First-principles data

Compound, Space group, Method, Real relative permittivity (n² − k²) at 633 nm, Imaginary relative permittivity (2nk) at 633 nm
tetragonal ZnCuCa2, #123, DFT (r2SCAN), -5.8, 5.2
orthorhombic BiInY2, #63, r2SCAN+rVV10, 5.7, 15